DFT results

We ran r2SCAN+rVV10 with HSE06 band edges on the corundum-structured Ga2O3(0001)–Ni(111) interface and found that its electron barrier is 2.01 eV. As measured, Ni on Ga2O3 (β) has a Schottky barrier for electrons of 1.3 eV (Si-doped layer, ideality factor 1.07, J-V).

When Cmcm ZrSi2(010) on I4/mmm Ca4Sb2O(001) is calculated with r2SCAN+rVV10 with HSE06 band edges (remark: this method failed a lab check: a barrier's change between two metals on one substrate), the electron barrier is 0.195 eV and the hole barrier is 1.17 eV.

When monoclinic As2Se3(010)/monoclinic TiS3(001) is calculated with r2SCAN+rVV10, the work of separation is 0.297 J/m², the shortest distance across is 3.35 Å and the interface dipole is -0.0202 eV.

When cubic ZrRu(110)/trigonal Se(10-10) is calculated with r2SCAN+rVV10 (remark: this method failed a lab check: work of separation), the work of separation is 3.14 J/m².